Simulation summary

Formula & Symmetry & System & Method & Remark & Average DOS within approximately ±0.4 eV of the Fermi level [states/eV per atom] \\
\hline
CoNi3Si8 & Pm-3m & - & LAK & doubtful & 0.178 \\
TiTaSi2 & P-6m2 & neutral Ta vacancy, 36-atom cell & optB88-vdW & - & 0.554 \\